the reaction Ir(C2H4)2(acac)(g) + 3 NH3(g) → Ir(s) + 2 C2H4(g) + 3 HCN(g) + 2 CO(g) + 13/2 H2(g) (acac: acetylacetonate) was studied in ωB97M(2) with measured sublimation enthalpies (remark: the same calculation in ωB97M-V missed its lab check), where its reaction enthalpy at 298 K equals 7.64 eV.
a regular Si atom (as a self-trapping site) near the interface of Si4O5N2 on Si(001) (0.6 Å into the amorphous Si4O5N2 from interface 1, at a site bonded to 1 N + 3 O) was studied in r2SCAN (remark: one site in one model; shallow levels aren't counted), where its stable charge across the gap of Si equals 0.00 e.